Simulation summary

Calculations on Co5Ge (No. 123) with r2SCAN yield a bulk modulus of 177 GPa.
With r²SCAN+D4, we obtain for GeSb2Se4 (No. 160) a bulk modulus of 33 GPa.
With r2SCAN, we obtain for LaCu3V4O12 (No. 204) a bulk modulus of 229 GPa.
Calculations on ThPtPb (No. 216) with r²SCAN+rVV10 yield a bulk modulus of 114 GPa.
With r²SCAN+rVV10, we obtain for Mg2InN (No. 194) a bulk modulus of 68 GPa.
With r²SCAN+rVV10, we obtain for NaZnSbSe4 (No. 82) a bulk modulus of 23 GPa.
With PBEsol, we obtain for Ba6Sr4La2Cu3O6N6 (No. 71) a bulk modulus of 76 GPa.
With r2SCAN, we obtain for Ni8Zn2N3 (No. 65) a bulk modulus of 213 GPa.
Calculations on Co6GaAlB6 (No. 63) with r2SCAN yield a bulk modulus of 215 GPa.
Calculations on Mg3CdB16 (No. 6) with r²SCAN+rVV10 yield a bulk modulus of 168 GPa.
Calculations on YBi2I3 (No. 157) with r²SCAN+rVV10 yield a bulk modulus of 8 GPa.
With r2SCAN, we obtain for MgAl2GeO6 (No. 146) a bulk modulus of 227 GPa.
Calculations on Ba3SrIn4O10 (No. 131) with r2SCAN yield a bulk modulus of 108 GPa.
With r2SCAN, we obtain for NaUO3 (No. 62) a bulk modulus of 92 GPa.
Calculations on In2(CN2)3 (No. 167) with r2SCAN yield a bulk modulus of 82 GPa.
Calculations on TaNbMo2B4 (No. 6) with PBEsol yield a bulk modulus of 307 GPa.